With r2SCAN, we obtain for Ga₅As₃Te₃ (No. 25) a bulk modulus of 49 GPa. Calculations on Ta₄Ga₂C (No. 55) with r2SCAN yield a net moment of 0.0 μB per atom.